Simulation summary

| Crystal | Space group | Case | Method | Remark | Result | experiment |
|---|---|---|---|---|---|---|
| amorphous GaZnO_x (Ga/Zn = 1/2) | - | O atom (neighbours Zn at 1.94 Å (which has 4 O), Zn at 1.99 Å (4 O), Zn at 2.00 Å (4 O), Zn at 2.00 Å (4 O)), quenched, defect-free, sample ID 2 | DFT (r2SCAN) | not checked against measurements; a learned potential made the glass | initial-state contribution to the O 1s binding energy shift from the average over O atoms in the defect-free film 0.12 eV | - |
| cubic AlRu | Pm$\bar{3}$m | $\mathrm{Sb_{Ru}}$ | DFT (PBEsol) | not checked against measurements; may not be converged with the cell's size | relative formation energy of Sb (most stable site = 0) under extreme Ru-rich conditions, at which a native defect forms at no energy cost 2.69 eV; relative formation energy of Sb (most stable site = 0) under extreme Al-rich conditions, at which a native defect forms at no energy cost 0.42 eV; defect formation energy relative to the lowest-energy Sb site, with chemical potentials halfway between their extremes 1.55 eV | - |
| 2nd intermediate in Si-Ge cleavage with H$_2$F$_3$⁻(aq) as the etching species and the SiH$_2$(GeH$_3$)-GeH$_3$ cluster standing in for SiGe | - | 3 further explicit waters, etchant at 1 mol/L, associative path; at this point: with the bond broken and a new group on the center | ωB97M-V/SMD//B3LYP-D4 | - | Wiberg bond order between the central Si and the leaving Ge 0.08; IAO charge on the central Si atom 0.86 e; net atomic charge of the leaving Ge from IAO population analysis -0.31 e; Si-F WBO (newly formed bond) 0.52 | - |
| splitting of SiH$_2$(OH)-Si(SiH$_3$)$_2$GeH$_3$ (a cluster standing in for SiGe) at its Si-Si bond by HF in water | - | 3 extra explicit H2O, [etchant] = 1 M, associative pathway | ωB97M-V/SMD//B3LYP-D4 | this method missed its lab check | product complex (PC) electronic energy relative to infinitely separated reactants -139.5 kJ/mol | - |
| cubic Si | Fd$\bar{3}$m | (111) cleavage through a layer of interstitial H, H areal density 15.61 nm⁻², i.e. 2 per 2D primitive cell, uncharged cell, interlayer spacing 2.36 Å at the cut | DFT (r2SCAN) | the guests by themselves already part the crystal; on a k-mesh that may miss the band edges | theoretical bandgap at a rigid opening displacement of 2.2 Å 1.05 eV | - |
| an SnS-type monolayer of GeS | - | at -4% biaxial strain, relaxed from a polar start | DFT (r2SCAN) | not checked against measurements | VBM relative to the vacuum level above -5.230 eV; conduction band edge E$_c$ relative to the vacuum level on the upper side -3.568 eV | - |
| o-Hf$_{0.5}$Zr$_{0.5}$O$_2$ (Pca2₁, polar) | - | (001) epitaxial film, biaxial strain of -2%, alloy modelled by one Hf$_{16}$Zr$_{16}$O$_{64}$ SQS, spatially uniform switching via a tetragonal structure | r2SCAN+rVV10 | - | cell volume per cation at the saddle point 32.63 Å³; theoretical band-gap energy (at the transition state) 4.85 eV | - |
| Σ = 9 (114) symmetric tilt boundary about [1$\bar{1}$0] in bcc molybdenum decorated with interstitial boron | - | GB coverage of one B atom per 0.21 nm², uniaxial strain along the GB normal at 0 K with no lateral strain, 36-site bicrystal supercell, shortest dimension 4.5 Å, 14 Å between GBs, zero strain at the solute-free bicrystal length, positive in tension | DFT (PBEsol) | not fully relaxed | normal stress σ$_n$ (ε = 25.5%) 27.7 GPa; normal stress σ$_n$ (ε = 27%) 27.8 GPa | - |
| wurtzite BeO | - | $\mathrm{Si_{Be}}$, charge state +2 | DFT (PBEsol) | the force constants are rough | stretching force constant between silicon and each of its 3 nearest oxygen atoms 23.1 eV/Å²; k$_{stretch}$(Si–O) for the 4th nearest O 21.3 eV/Å² | - |
| free-standing (110) slab of polar orthorhombic (Pca21) Hf$_{0.5}$Zr$_{0.5}$O$_2$ with 8 cation layers | - | polarization along the c axis, alternating Hf/Zr layers, coverage of 2 H$_2$O per 37 Å² on each surface | r2SCAN+rVV10 | not checked against measurements; sensitive to the arrangement of H | interplanar spacing of cation planes 7 and 8, indexed from the surface with the higher vacuum energy level 1.581 Å | - |
| interstitial F in amorphous InGaZnO4 | - | at a site where it rests at charge -1 as a fluoride ion, with F bonded to In at 2.21 Å, In at 2.32 Å, Fermi level at the conduction band minimum, against ½F2 | HISS | a learned potential made the glass; not checked against measurements; one site in one model | formation energy in charge state -1 -3.57 eV | - |
| wurtzite AlN | - | $\mathrm{Mg_{i}}$, +2 charge state, 1 × 10²⁰ defects per cm³, excluding scattering by free carriers, isotropic average | r2SCAN + T-matrix and Boltzmann transport | this method missed its lab check on dopants that give free carriers; the defect's scattering is probably a little low | κ$_{ph}$ at room temperature for a 20 nm phonon-boundary scattering length 26.1 W/(m K); κ$_{ph}$ at room temperature for a 100 nm phonon-boundary scattering length 54.2 W/(m K); κ$_{ph}$ at room temperature for a 1000 nm phonon-boundary scattering length 106 W/(m K) | - |
| interstitially C-doped (113) twin boundary of C54-TiSi$_2$ | - | 2.79 nm⁻² solute, setting a < b < c | DFT (r2SCAN) | - | minimum C–Si separation 1.88 Å; minimum C–Ti separation 2.04 Å; Bader charge of the C solute -2.23 e; solute-induced expansion normal to the boundary (relative to the clean boundary) 0.13 Å | - |
| amorphous SiC:H dielectric whose H atomic fraction is 42% (represented by Si$_{40}$C$_{44}$H$_{60}$) | - | reaction Si-CH3 + NH3 → Si-NH2 + CH4 of one molecule with one Si-CH3 bond, at one typical 1.89 Å bond of the attacked SiC4 unit, leaving-group C attached to 3 H and 1 Si, its other bonds at 104°, 109° and 122° to this one | r2SCAN on r2SCAN+rVV10 geometries | not checked against measurements; the glass is a bond-switching model | pre-reactive complex energy relative to the separated reactants (free molecule and empty glass) -0.13 eV | - |
| CaHfO$_3$ with the perovskite structure | - | epitaxial (110) film, in-plane biaxial strain of +2%, orthorhombic Pnma, pseudocubic cell with a ≤ b | DFT (PBEsol) | the same calculation in r2SCAN+rVV10 missed its lab check; r2SCAN+rVV10 missed a lab check of how strain shifts anatase's soft mode | soft phonon frequency for polarization along a 165 1/cm; frequency of the soft mode polarized along b 165 1/cm; soft-mode frequency (E ∥ c) 80 1/cm; fractional soft-mode contribution to ε$_{ion}$ along a 0.11; soft-mode dielectric strength normalised to the sum over all polar phonons (E ∥ b) 0.11; soft-mode fraction of the ionic dielectric constant along c 0.43 | - |
| Ga$_2$O$_3$ (amorphous) | - | Ga atom (neighbours O at 1.83, 1.91, 1.97, 1.98 and 1.98 Å; nearest metal Ga at 2.72 Å; 4.62 Å from the defect) at an O vacancy (charge +1; the missing O was bonded to 3 Ga; nearest metals Ga at 1.7 Å, Ga at 2.1 Å, Ga at 2.4 Å, Ga at 2.6 Å and Ga at 3.3 Å) | DFT (r2SCAN) | not checked against measurements; a learned potential made the glass; this method's Ga and In couplings were 30 to 70% too small in two measured radicals; the isotropic part lacks core polarization; this form is never the stable one in HSE06 | isotropic average Tr(A)/3 of the ⁶⁹Ga hyperfine tensor 42.8 MHz; smallest-magnitude principal value of the ⁶⁹Ga hyperfine tensor 40.6 MHz; intermediate-magnitude principal value of the ⁶⁹Ga hyperfine tensor 41.0 MHz; principal ⁶⁹Ga hyperfine coupling constant of largest magnitude 46.8 MHz | - |
| the gas-phase dissociative electron attachment e⁻ + ZnCl(NEt2) → ZnCl⁻ + NEt2 | - | - | ωB97M-V//ωB97X-D3(BJ) | not checked against measurements | reaction threshold energy from thermochemistry at 0 K 0.80 eV | - |
| exchange reaction WF$_6$(g) + TiCl$_4$(g) → WClF$_5$(g) + TiCl$_3$F(g) | - | - | PBE0-D3(BJ)//ωB97X-D3(BJ) | not checked against measurements | H(TS) − ΣH(isolated starting reactants) at 298 K for step 2 of 2 on the singlet path 63.8 kJ/mol | - |
| cubic Y$_2$O$_3$ | Ia$\bar{3}$ | $\mathrm{Na_{i}}$, best-case growth conditions for incorporation, μ_Na = 0 eV with the elemental standard state as zero | r2SCAN with HSE06 band edges | a lower state may be missing; not checked against measurements | formation energy E$_f$ of the defect with charge +1 for a Fermi level at the top of the valence band -2.27 eV; ΔH$_f$ (E$_F$ = E$_{VBM}$ + E$_g$/2) 0.55 eV | - |
| bare Mo(110) versus amorphous SiO2 with 4.1 OH per nm² | - | initial uptake of tricarbonyl(cycloheptatriene)molybdenum after the inhibitor (dimethylamino)trimethylsilane (100 Pa; a full layer wherever it stays), precursor at 10 Pa | transition-state theory on r2SCAN+rVV10 (no better than guessing on published processes) | this method missed its lab check on sticking probabilities; first steps on ideal surfaces, not a film's selectivity; one patch of a glass that a learned potential made; the slab has a lower form; this approach missed its lab check on selectivity; uptake on Mo(110) is rough; uptake on SiO2 is rough | log10 of the uptake rate ratio of Mo(110) to SiO$_2$ at 150 °C 22.3; log10 of the uptake rate ratio of Mo(110) to SiO$_2$ at 250 °C 17.6 | - |
| hexagonal GaN | P6$_3$mc | magnesium on the gallium sublattice at a threading mixed dislocation with b = 1/3⟨11-23⟩, slip vector 1/3⟨11-23⟩, slip plane (1$\bar{1}$00), line sense [0001], minimum-energy core found, single defect in a cell 10.4 Å long along the line | DFT (r2SCAN) | - | shortest interatomic distance from Mg in the bulk crystal (charge state -1) 2.04 Å; Lowdin charge of Mg, bulk defect in charge state -1 1.64 e | - |
| non-crystalline Si$_3$N$_4$ with 4.3 surface NH$_2$ and 4.3 surface NH per square nanometer | - | reaction Mo(CO)6 → MoC6O6(NH2)* (in which the surface's Si-N bond parts, with what it took from the surface in brackets) at a full inhibitor layer of pivalic acid (bound by tBuCOOH + NH2* → C5H9O2* + NH3; 3.4 per nm²), less one molecule per cell,, 1.16 nm² of surface per supercell | r2SCAN+rVV10 | one patch of a glass that a learned potential made; the slab has a lower form | interatomic distance between the reacting oxygen and silicon atoms at the transition state 1.86 Å; interatomic distance between the reacting carbon and nitrogen atoms at the transition state 1.45 Å; interatomic distance between the reacting silicon and nitrogen atoms at the transition state 2.38 Å | - |
| wurtzite Al$_{0.83}$Sc$_{0.17}$N doped with 2.08% Gd on the cation sites | - | zero pressure, single Al$_{39}$Sc$_8$GdN$_{48}$ SQS realization, lowest switching path found with all atoms free to move independently, 48 f.u. | r2SCAN+rVV10 | not checked against measurements | ferroelectric switching energy barrier 76.6 meV per formula unit | - |
| O vacancy with 2 added H atoms near the amorphous SiO$_2$/amorphous InGaZnO$_4$ interface | - | depth in a-InGaZnO$_4$ = 0.8 Å, relative to interface 1 | hybrid DFT (HSE06) | one site in one model; the passivant doesn't stay bonded at the defect | spin-only total magnetic moment of the supercell, charge state +2 0.00 Bohr magnetons | - |
| free-standing (101) slab of tetragonal (P42/nmc) HfO$_2$ with 2 cation layers | - | bare slab, lateral cell dimensions optimized, areas based on the original cut, indices in the 3.6 × 3.6 × 5.2 Å basis | r2SCAN+rVV10 | not checked against measurements | parent-crystal ΔE vs. bulk monoclinic (P21/c) 127.8 meV per cation | - |
| polar orthorhombic (Pca21) HfO2 with Lu on 3.12% of the cation sites and Ta on 3.12% of the cation sites | - | stress-free, one quasi-random Hf30LuTaO64 cell, lowest unconstrained path found for polarization reversal in 32 formula units | HSE06 on r2SCAN+rVV10 geometries | not checked against measurements | ferroelectric switching energy barrier 69.3 meV per formula unit | - |
| BPSG with an atomic ratio B:P:Si = 3:2:14 (modeled as Si$_{28}$B$_6$P$_4$O$_{75}$) | - | reaction P-O + HF → P-F + H-O of one molecule with one P-O bond, single representative site, bond length 1.56 Å, bond angle 151° at the leaving O, nearest neighbors 4 O for the attacked P and 1 P and 1 Si for the leaving O | rev-vdW-DF2 on r2SCAN+rVV10 geometries | not checked against measurements; the glass is a bond-switching model | pre-reactive complex energy relative to the separated reactants (free molecule and empty glass) -0.47 eV | - |
| hexagonal CuBa | P6$_3$/mmc | - | DFT (r2SCAN) | without dispersion, so weakly bound layers or chains may lie too far apart | lattice parameter along the a axis 4.456 Å; c-axis length 16.694 Å | a = 4.499, c = 16.25 Å |
| gas-phase dissociative ionization e⁻ + OsMe → Os + CH3⁺ + 2 e⁻ | - | - | r2SCAN-D4//ωB97X-D3(BJ) | not checked against measurements | reaction threshold energy from thermochemistry at 0 K 12.85 eV | - |
| gaseous SiMe(OSiH3) | - | name: methyl(siloxo)silicon | binary-encounter-Bethe (BEB) theory on Hartree-Fock orbitals with an ωB97M-V threshold | not checked against measurements | total cross section for ionization by electron impact at 70 eV 11.5 Å²; total cross section for ionization by electron impact at 100 eV 11.0 Å²; total cross section for ionization by electron impact at 200 eV 8.54 Å²; total cross section for ionization by electron impact at 500 eV 4.92 Å²; total cross section for ionization by electron impact at 1000 eV 2.95 Å² | - |
| PdCd | P4/mmm | r2SCAN structure | r2SCAN + SOC + Boltzmann transport with a constant relaxation time | the same calculation in r2SCAN missed its lab check on Hall coefficients for a constant mean free path; the mean Hall coefficient's sign depends on the scattering that is assumed | ordinary R$_H$ (B ∥ a, B → 0, 295 K) -0.381 ×10⁻¹⁰ m³/C; 295 K low-field ordinary Hall coefficient (B along c, electrons negative, holes positive) 0.946 ×10⁻¹⁰ m³/C; ordinary Hall effect (OHE) coefficient averaged over orientations at 295 K (weak field, negative for electrons) 0.061 ×10⁻¹⁰ m³/C | - |
| rupture of the Si–N linkage of Si(OH)$_3$–NHSiF$_3$ (a molecular model of silicon nitride) by HF and H$_3$O⁺ acting together in water | - | 3 more waters included explicitly, 1 mol dm⁻³ etchant with its components already associated, proceeds associatively | ωB97M-V/C-PCM//B3LYP-D4 | this method missed its lab check | G$_{rel}$ of TS4 (Si-N scission, H transfer, T = 25 °C, isolated reactants as zero) 14.6 kJ/mol; free energy of the product complex with respect to the isolated reactants at 25 °C -28.7 kJ/mol | - |